laihunite (Fe3Si2O8): theory against experiment

Density: calculated: r²SCAN 4.14 g/cm³; r2SCANh 4.13 g/cm³; r2SCAN+U 4.08 g/cm³; HSE06 4.09 g/cm³ | expt.: 4.09 g/cm³ (laihunite); 4.11 g/cm³ (laihunite, calculated from X-ray cell)
Néel temperature: calculated: r2SCAN+U 128 K | expt.: 160 K (laihunite, M2 sheets; M1 iron orders only below 80 K)